formula; symmetry; system; functional; remark; result
aqueous conversion of [As(H2SiO4)(OH)2]⁻ (trigonal pyramidal, singlet, ligand bound by 1 O, protonated at O ×2) to [AsO(H3SiO4)(OH)]⁻ (trigonal pyramidal, singlet, ligand bound by 1 O, protonated at O ×3); -; "balanced by liquid water; ligand, in any protonation state: silicate"; ωB97M-V/SMD//B3LYP-D4 with no outer waters; not checked against measurements; standard Gibbs energy change at 25 °C -2.3 kJ/mol
solid Cr(C8H12BN)(CO)3 (C8H12BN has SMILES C1=CB2CCCCN2C=C1); -; crystal of discrete molecules packed in P21/c, 4 f.u. in the primitive cell; rev-vdW-DF2; "this method missed its lab check on differences between like compounds; this functional's sublimation energies depend on the pseudopotentials"; "static sublimation energy (no vibrations) 117.1 kJ/mol; sublimation enthalpy at 298 K 111.3 kJ/mol; energy to separate the crystal into unrelaxed molecules 121.2 kJ/mol; energy change of a free molecule on relaxing from its shape in the crystal -4.1 kJ/mol"
α-cristobalite SiO2(101) slab with single (Q3) silanols at a coverage of 4.9 nm⁻²; -; "N atom (in C10H26MoN3O; bonded to C and Mo) of the adsorbed product of the step O-Mo(NtBu)2(NMe2)* + H2O → O-Mo(NtBu)(NHtBu)(NMe2)(OH)* (earlier: Mo(NtBu)2(NMe2)2 binds at O-H and loses NMe2 as HNMe2), at a coverage of 0.61/nm²"; PBEsol ΔSCF on r2SCAN+rVV10 geometries; "its lab check passed, but had no case like this; the product may have lower forms"; core-level N 1s binding energy (from the vacuum level of the adsorbate-free surface, calibrated to one measured line) 403.87 eV
α-Al2O3; R-3c, rhombohedral; palladium-for-aluminum substitution, charge -2, spin 1/2, about C1 symmetry, nucleus: Pd with 6 O at 2.07 to 2.43 Å, part of the defect and with the most spin; r2SCAN on HSE06 geometries; -; net spin on the atom (in its Voronoi cell) 0.767 electrons
amorphous indium gallium zinc oxide with an atomic ratio of In:Ga:Zn = 1:3:6; -; "Zn atom (neighbours O at 1.95, 1.98 and 2.12 Å; H at 1.57 Å; nearest metal Zn at 2.58 Å; 1.57 Å from the defect) at interstitial H (charge -1; as H on metal; nearest metals Zn at 1.6 Å, Zn at 1.8 Å, Zn at 2.6 Å, Ga at 2.9 Å and Ga at 3.4 Å)"; r2SCAN; "such values missed their lab check; a learned potential made the glass; usually not the lowest form at this charge; includes a lasting rearrangement of the glass"; "quadrupole coupling C_Q of ⁶⁷Zn -24.5 MHz; field-gradient asymmetry η 0.83"
amorphous In-Ga-Zn oxide (In:Ga:Zn = 2:3:1); -; "O atom (bonded to 2 In and 2 Ga; 3.55 Å from the defect) at an O vacancy (charge +2; the missing O was bonded to 1 In, 2 Ga and 1 Zn; nearest metals In at 2.0 Å, Ga at 2.0 Å, Zn at 2.2 Å, Ga at 2.4 Å and Ga at 3.4 Å)"; r2SCAN; "such values missed their lab check; a learned potential made the glass; includes a lasting rearrangement of the glass"; "quadrupole coupling C_Q of ¹⁷O 2.01 MHz; field-gradient asymmetry η 0.80"
the reaction Mo(cyclo[CCHCHCHCH])* → Mo* + cyclo[CCHCHCHCH]* on Mo/N-terminated β-Mo2N(001); -; -; rev-vdW-DF2; this method puts whole depositions too far uphill; reaction energy (each species adsorbed separately) 0.60 eV
fluorinated (110) face of rutile-phase GeO2 with, per square nanometer, 5.6 terminal and 5.6 bridging fluorine atoms and an additional 3.7 adsorbed HF; -; 1.07 nm² slab cell; RPBE//r2SCAN+rVV10; "a rebuilt layer, which a real surface needn't reach; sensitive to the slab's thickness"; shift of the vacuum level from the unmodified surface (against the potential deep in the slab) -0.32 eV
bare Ge(100), with buckled dimers (p(2×2)); -; "surface Ge atom (bonded to 3 Ge, and to Ge of the adsorbate; 0.4 Å below the adsorbate-free surface's top heavy atom) beside reacted GeCl4 (split into Cl2Ge (on Ge) and 2 × Cl (on Ge)), coverage 0.78 per nm²"; HSE06 ΔSCF on r2SCAN+rVV10 geometries; "its lab check passed, but had no case like this; a 3p hole stands in for the 3d one; other products may be lower"; "core-level Ge 3d5/2 binding energy (from the vacuum level of the adsorbate-free surface, calibrated to one measured line) 33.79 eV; core-level Ge 3d5/2 binding-energy shift (relative to the substrate's own line) -0.03 eV"
a 3-atom Ru cluster on hydroxylated monoclinic HfO2(-111), with 2.3 terminal OH and 2.3 bridging OH per nm²; -; -; r2SCAN+rVV10; "this method missed its lab check; reactions weren't searched for, so a lower one may exist"; energy of a form that breaks surface bonds, relative to the lowest intact form -0.22 eV
diamond cubic Si; Fd-3m, cubic; carbon–gold complex (C_{i}–Au_{Si}), net spin moment: 1 μB for charge 0, 0 μB for charge -1; r2SCAN; "the spin is unsure; the same atoms are lower as another defect; may be a broken-symmetry spin state; such values missed their lab check"; "emission width at 0 K (electron capture at charge 0) 0.09 eV; emission width at 0 K (hole capture at charge -1) 0.08 eV"
surface reaction SiBr2I_ads → SiBrI_ads + Br_ads on C54-type TiSi2(131) terminated by both Si and Ti atoms (axis convention a < b < c); -; -; r2SCAN+rVV10//rev-vdW-DF2; "not checked against measurements; a bond is so stretched that an adsorbate may be little more than its pieces"; reaction energy (each species adsorbed separately) -1.41 eV
rutile TiO2; P42/mnm, tetragonal; iridium-for-titanium substitution, net spin moment: 1 μB for charge 0, 0 μB for charge -1; r2SCAN; "depends on the cell's size; the host also self-traps holes; such values missed their lab check"; emission width at 0 K (hole capture at charge -1) 0.44 eV
aqueous-phase F⁻ attack that cleaves the Si–N bond of the SiN_x model cluster Si(OH)3-NHSiH3; -; 2 extra explicit H2O, [etchant] = 1 M, associative pathway; DLPNO-CCSD(T)/CBS//B3LYP-D4 plus ωB97M-V/SMD solvation; "this method missed its lab check; in ωB97M-V/SMD it lies below a neighboring minimum, so is no barrier from that side"; "Gibbs energy of the third transition state relative to the separated reactants (H transfer, 25 °C) 51.5 kJ/mol; Gibbs energy of the fourth transition state relative to the separated reactants (Si-N breaks, 25 °C) 35.7 kJ/mol"
Zn4SeS3; P-43m; Pb on Zn's site, an ordered alloy; HSE06; -; "highest stable charge 2 e; lowest stable charge 0.00 e"
gaseous AlBr3(SMe2); -; name: tribromo(dimethyl sulfide)aluminium; G0W0@ωB97X-D3(BJ)//ωB97X-D3(BJ); -; binding energy of occupied level 1 (counted from the highest, with levels of like energy grouped) 10.1 eV